Calculated properties

Compound & System & Method & Remark & q$_{IAO}$(O) in the ground state [e] \\
\hline
HfO$_{2}$/SiO$_{2}$/Si(001) & O atom (bonded to 1 Si at 1.66 Å and 1 P at 1.66 Å with an angle of 148°; bonded to the added P; 0.1 Å into the Si from the Si/SiO2 interface at the channel's upper face) at a Si dangling bond (backed by two Si and one O) with P in place of the Si (charge 0; 0.5 Å into the Si from the Si/SiO2 interface at the channel's upper face) in a stack & HSE & one small model of the interface & -0.85 \\